Calculations on a free-standing (110) film of 12 cation layers cut from tetragonal (P42/nmc) ZrO2 (indexed on a 3.6 × 3.6 × 5.2 Å cell, bare) with r2SCAN+rVV10 (remark: not checked against measurements; it may have no barrier to the lower form; only metastable) yield a relative energy (vs. this slab's lowest-energy structure found) of 78 meV per cation.